Simulation summary

Within DFT-LDA, Mo replacing vanadium (8-fold site) in V5CAs3 (P63/mcm) (on 1 of 20 sublattice sites) (remark: doubtful: it includes the strain energy of another functional's geometry) is found to have a substitution energy of 1.00 eV.
Within r2SCAN meta-GGA, Ir replacing Pt in CaYPt2 (Fm-3m) (on 1 of 16 sublattice sites) is found to have a substitution energy of 1.16 eV.
Within r2SCAN+SOC, Ag replacing Ru in La2RuCo3 (P63/mmc) (on 1 of 6 sublattice sites) is found to have a substitution energy of 0.70 eV.
Zn replacing Ga in VGa2Al8 (P-1) (on 1 of 6 sublattice sites) was studied in HSE06 hybrid DFT, where its substitution energy equals 0.05 eV.
Within WC, S replacing P (site 5 of 5) in Al6P5Sb (P3m1) (on 1 of 15 sublattice sites) (remark: doubtful: it includes the strain energy of another functional's geometry) is found to have a substitution energy of 0.15 eV.
Within HSE06 hybrid DFT, As replacing Te (next to 4 Hg) in CdHgSeTe (P-4m2) (on 1 of 8 sublattice sites) is found to have a substitution energy of 1.37 eV.
Within r2SCAN+D3(BJ)-ATM, Ca replacing Ba (14-fold site) in Ba5SnGe2 (Fmmm) (on 1 of 20 sublattice sites) is found to have a substitution energy of 0.02 eV.
Within PET-OMAD-S (machine-learned potential), Sb replacing As in chalcopyrite ZnSiAs2 (I-42d) (on 1 of 16 sublattice sites) is found to have a substitution energy of 0.63 eV.